DFT results

Q: What does transition-state theory on HSE06-D3(BJ)//r2SCAN+rVV10 give for the reaction MoCl5 → MoCl4* + Cl* at a full inhibitor layer of ethanol (bound by EtOH + OH* → C2H5O* + H2O; 3.4 per nm²), less one molecule per cell, on a-MoO₃ with 4.1 OH/nm² (Mo native oxide model) (1.46 nm² periodic slab, gas held at 10 Pa) (remark: not checked against measurements; from a constrained structure, not a true saddle; one patch of a glass that a learned potential made; the top may be a constrained point on the way into the layer; with estimated vibrations)?
A: The log10 of the first-order rate constant for reaction of the adsorbed species, in s⁻¹, at 400 °C is 9.0.

Q: What does transition-state theory on ωB97M-V//r2SCAN+rVV10 give for the reaction HfCl4 → HfCl3* + Cl* at a full inhibitor layer of trimethoxy(propyl)silane (bound by Si(nPr)(OMe)3 + H* → SiC5H13O2* + CH4O; 2.5 per nm²), less one molecule per cell, on a-HfO₂ with a surface OH coverage of 6.7 per nm² (1.19 nm² periodic slab, gas held at 10 Pa) (remark: not checked against measurements; from a constrained structure, not a true saddle; one patch of a glass that a learned potential made; with estimated vibrations)?
A: The log10 of the first-order rate constant for reaction of the adsorbed species, in s⁻¹, at 250 °C is 5.6.

Task: estimate the transition-state theory on HSE06-D3(BJ)//r2SCAN+rVV10 result for the reaction O-H* + Ru(chd)(CO)3 → O-Ru(CO)3(chd·H)* (Ru(chd)(CO)3 = tricarbonyl(1,3-cyclohexadiene)ruthenium) at a full inhibitor layer of bis(dimethylamino)dimethylsilane (bound by SiMe2(NMe2)2 + H* → SiC4H12N* + C2H7N; 2.1 per nm²), less one molecule per cell, on amorphous SiO2 with 4.1 OH per nm² (1.45 nm² cell, gas at 10 Pa) (remark: not checked against measurements; an unconfirmed saddle; one patch of a glass that a learned potential made; the reference layer relaxed to a lower form; the slab has a lower form; with estimated vibrations).
Answer: log10 of the first-order rate constant for reaction of the adsorbed species, in s⁻¹, at 250 °C -1.2

Q: What does transition-state theory on rev-vdW-DF2//r2SCAN+rVV10 give for the reaction N-H* + Ru(tmm)(CO)3 → N-Ru(CO)3(tmm·H)* (Ru(tmm)(CO)3 = tricarbonyl(trimethylenemethane)ruthenium) at a full inhibitor layer of methanesulfonic acid (bound by MeSO3H + NH2* → CH3SO3* + NH3; 3.4 per nm²) on NH₂/NH-terminated amorphous Si₃N₄ (4.3 NH₂/nm², 4.3 NH/nm²) (1.16 nm² periodic slab, gas held at 10 Pa) (remark: not checked against measurements; a higher saddle may lie on the way; from a constrained structure, not a true saddle; its edge-sharing tetrahedra may be unusually reactive; one patch of a glass that a learned potential made; the slab has a lower form; the true top may be higher; with estimated vibrations)?
A: The log10 of the first-order rate constant for reaction of the adsorbed species, in s⁻¹, at 250 °C is -15.8.